Computed values

crystal & space group & case & theory & remark & result \\
\hline
tetragonal SrNiPb$_{3}$ & I4mm, No. 107 & - & r²SCAN+rVV10 & - & electronic DOS in a window of about ±0.4 eV centered on the Fermi energy 0.396 states/eV per atom \\
MnAl6 & Cmcm & Cd substituting for Mn, 1 in 6 & HSE06 & - & electronic DOS in a window of about ±0.4 eV centered on the Fermi energy 0.254 states/eV per atom \\
tetragonal TaFe$_{4}$Al$_{3}$ & P4/mmm, No. 123 & (110)-oriented surface, t$_{film}$ = 6.2 Å & PBEsol+DMFT & - & largest local d moment surviving at long times in the paramagnet 1.703 Bohr magnetons; maximum equal-time d-shell moment 2.248 Bohr magnetons; ratio of the quasiparticle effective mass to the band mass 2.984 \\
monoclinic PbSn$_{2}$S$_{2}$Se & P2$_{1}$, No. 4 & neutral vacant tin site, 24 atoms per supercell, pure elements as reference & SevenNet-l3i5 (machine-learned potential) & doubtful: the cell, or its vacuum, may be too small for this result & formation energy E$_{f}$ 0.80 eV \\
hexagonal RuCu & P-6m2, No. 187 & (11-20)-oriented surface, t$_{film}$ = 6.5 Å & PBEsol & - & work function 4.69 eV \\
rhombohedral SrIrZnGa & R3m, No. 160 & neutral vacant iridium site, 32 atoms per supercell, pure elements as reference & GAM & doubtful: it includes the strain energy of another functional's geometry & formation energy E$_{f}$ 0.80 eV \\
trigonal ZrTi$_{2}$N$_{3}$ & P-3m1, No. 164 & bismuth incorporated on the zirconium sublattice, on 1 of 8 sublattice sites & r²SCAN & - & a 3.095 Å; lattice constant c 15.20 Å; mean dopant-site bond length (CN = 6) 2.372 Å; relative change in mean atomic volume 1.600 % \\
PdIn & C2/m & neutral In vacancy (next to 6 Pd), 30-atom cell, In-rich & HSE06 & doubtful: it includes the strain energy of another functional's geometry & formation energy E$_{f}$ 1.65 eV \\
lanthanum antimonide & - & (110)-oriented slab, approx. thickness 15 Å, Y instead of the outermost La & r²SCAN & - & electronic DOS in a window of about ±0.2 eV centered on the Fermi energy 0.394 states/eV per atom \\
Zr6CuAs2 & P-62m & (10-10) surface, 19.2 Å film & PBEsol & - & surface energy 1.82 J m-2 \\
tetragonal MgPtIn & I4mm, No. 107 & (100)-oriented surface, t$_{film}$ = 5.2 Å & rev-vdW-DF2 & - & work function 4.28 eV \\
rhombohedral MgSn$_{2}$ & R32, No. 155 & neutral tin on the magnesium site, in the tin-rich limit, using a cell of 24 atoms & HSE06 & doubtful: it includes the strain energy of another functional's geometry & formation energy E$_{f}$ 0.40 eV \\